DFT results

monoclinic CsHS (space group P2<sub>1</sub>/m, no. 11) was studied in r2SCAN meta-GGA, where its calculated smallest direct gap equals 3.664 eV.

monoclinic KNaAg<sub>2</sub>C<sub>4</sub>N<sub>4</sub> (space group P2/m, no. 10) was studied in GGA-PBEsol, where its density equals 2.626 g/cm³, its mean distance to the nearest neighbour equals 1.552 Å, its lattice constant a equals 6.825 Å, its lattice constant b equals 3.865 Å, its lattice constant c equals 9.378 Å and its β of the conventional cell equals 102.5 °.

orthorhombic TiMo<sub>2</sub>Ru (space group Immm, no. 71) was studied in AM05, where its volume equals 14.7 Å³ per atom.

Within vdW-DF3-opt1, InGaSSe (space group R3m) (-2% biaxial strain in the (0001) plane) is found to have an energy relative to the unstrained cell of 6.812 meV/atom and a mean in-plane stress, positive in tension of -2.134 GPa.

Sr4SnP (space group P4/mmm) was studied in HSE06 hybrid DFT, where its density of states within about 0.2 eV of the Fermi level equals 0.379 states/eV per atom.

rhombohedral Cd<sub>2</sub>Zn<sub>3</sub>SSe<sub>4</sub> (space group R3m, no. 160) was studied in PET-OMat-S+D3(BJ) (machine-learned potential), where its elastic constant C44 equals 18.07 GPa, its Poisson's ratio (Hill average) equals 0.338, its longitudinal speed of sound in a polycrystal equals 4.059 km/s, its transverse speed of sound in a polycrystal equals 2.010 km/s and its elastic Debye temperature equals 231.9 K.

Within GGA-PBEsol, NiSnIn (space group Imma) (remark: without LO-TO splitting) is found to have a top optical phonon of 217 cm⁻¹.

rhombohedral Al<sub>2</sub>B (space group R-3m, no. 166) was studied in GGA-PBEsol, where its resistivity times mean free path, ρλ (along c) equals 7.959 10⁻¹⁶ Ω m².

monoclinic MgCu<sub>2</sub>SnSSe<sub>3</sub> (space group Cm, no. 8) was studied in r2SCAN meta-GGA, where its calculated band gap equals 0.33 eV.

Within EAM (force field), orthorhombic Ag<sub>10</sub>PtAu (space group Fmmm, no. 69) (+3% biaxial strain in the (100) plane) is found to have a lowest optical phonon at the zone centre (negative if imaginary) of 40.55 cm⁻¹.

Ga3InAs2Sb2 (space group Pmm2) was studied in PET-OMAD-S (machine-learned potential), where its bulk modulus equals 53 GPa.

gamma′-GaSe (at 3 GPa) was studied in PBEsol+D3(BJ), where its calculated band gap equals 0.79 eV. When GaSe (phase not stated) at ambient pressure is measured, the band gap is 2.02 eV (298 K).